low-density non-crystalline InGaZnO4 (mass density 4.75 g/cm³), nearest metal to an H on metal at an O vacancy holding two H (charge +2)
functional: HSE06 on r²SCAN geometries
remark: such values missed their lab check; a learned potential made the glass
absolute ⁷¹Ga C_Q (mean of 6 sites where that metal is Ga): 18.4 MHz
smallest magnitude of the ⁷¹Ga quadrupole coupling constant C_Q over 6 sites where the metal is Ga: 11.1 MHz
⁷¹Ga QCC magnitude (C_Q), max. of 6 sites where the metal is Ga: 33.1 MHz
site-to-site variation (1σ) in the magnitude of the ⁷¹Ga nuclear quadrupole coupling constant C_Q among 6 gallium sites: 8.1 MHz